Simulation summary

the reaction HCHO* → CH2* + O* on Ru(0001) precovered with 1.3 dmpd per nm² (1.59 nm² cell, dmpd: 2,4-dimethylpentadienyl) was studied in harmonic transition-state theory on RPBE//rev-vdW-DF2, where its log10 k_f(200 °C) in s⁻¹ equals 2.4, its log10 k_f(300 °C) in s⁻¹ equals 4.3, its log10 k_f(400 °C) in s⁻¹ equals 5.7 and its log10 of the reverse rate constant in s⁻¹ at 300 °C, per site at unit coverages equals -4.7.